Simulation summary

Task: estimate the r2SCAN result for Ba₂H₃Br [P-3m1].
Answer: electron occupation of the 5p subshell per barium atom 6.0, occupied Ba 5p band center relative to the valence band maximum -12.72 eV, electron occupation of the 1s subshell per hydrogen atom 1.6, occupied H 1s band center relative to the valence band maximum -1.95 eV, electron occupation of the 4p subshell per bromine atom 5.8 and occupied Br 4p band center relative to the valence band maximum -3.84 eV

Task: estimate the r2SCAN result for O₂Zn₂F₅ [Cmmm].
Answer: bare plasma frequency ωpl 1.11 eV, root mean square (RMS) electron velocity on the Fermi surface 1.15 ×10⁵ m/s, ρ0λ product 56.7 ×10⁻¹⁶ Ω m², ħω_p,min 0.37 eV, maximum plasma frequency 1.66 eV and product of resistivity and electron mean free path along the most favourable axis 34.9 ×10⁻¹⁶ Ω m²

Task: estimate the r2SCAN result for SrGeO₃ [P2₁/c].
Answer: stiffness coefficient c11 74.7 GPa, stiffness coefficient c12 33.9 GPa, stiffness coefficient c13 47.2 GPa, stiffness coefficient c22 174 GPa, stiffness coefficient c23 27.1 GPa and stiffness coefficient c33 82.4 GPa

Q: What does r2SCAN+rVV10 give for Al₂BaS₄ [I422]?
A: The electron DOS effective mass is 0.68 m0, the effective conduction band density of states (300 K) is 1.4e+19 per cm³, the energy separation between the two lowest conduction bands is 0.87 eV, the effective mass of holes is 2.0 m0, the hole DOS mass mdh is 3.1 m0 and the Nv at 300 K is 1.4e+20 per cm³.

Q: What does r2SCAN+rVV10 shifted to the HSE06 gap give for InGdI [P-3m1]?
A: The n(E ⊥ c) at 589 nm is 2.37 and the c-axis refractive index at 589 nm is 3.47.

Task: estimate the r2SCAN result for SnIn₅Mg [P4/mmm].
Answer: unscreened Drude plasma energy 7.42 eV, smallest eigenvalue of the unscreened plasma frequency tensor 7.31 eV, first (lowest) plasmon energy 11.48 eV, −Re(ε)/Im(ε) at a wavelength of 633 nm 1.7, fraction of incident sunlight absorbed by an opaque specimen 16 % and T_vis of a 10 nm film 14 %

Task: estimate the r2SCAN result for Sr2LaAl9 [R-3m].
Answer: λ_dip (reflectance) 430 nm and minimum reflectance of the dip 61 %

Q: What does r2SCAN+U give for Sr2MnO3F [P4/nmm]?
A: The modulus of rigidity is 59.9 GPa, the Young's modulus is 153 GPa, the Poisson's coefficient ν is 0.28, the crystal density is 5.11 g/cm3, the bulk modulus (K) is 115 GPa and the universal anisotropy index A^U is 0.37.

Q: What does r2SCAN give for Pr₄Se₃O₁₀F₆ [C2/c]?
A: The average Bader volume of Pr is 16.1 Å3, the average Bader volume of Se is 14.5 Å3, the average Bader volume of O is 15.0 Å3 and the average Bader volume of F is 12.0 Å3.

Q: What does r2SCAN + spin-orbit coupling give for AcTl₂Na₃O₆ [C2/m]?
A: The VB spin splitting is 0.00 meV, the valence-band linear Rashba/Dresselhaus spin-splitting coefficient is 0.00 eV Å, the SOC-induced conduction-band spin splitting is 0.00 meV and the k-linear conduction-band spin-splitting coefficient is 0.00 eV Å.

Task: estimate the r2SCAN result for ZnIr₅Nb₄ [P4/mmm].
Answer: absorption cross section per unit volume of a small sphere in water from 400 to 700 nm 9.1 μm²/μm³ and absorption cross section per unit volume of a small sphere in water from 700 to 1350 nm 6.4 μm²/μm³

Q: What does r2SCAN+rVV10 give for ScY₂Te₂ [P4/mbm]?
A: The cell volume per atom is 26.4 Å³/atom.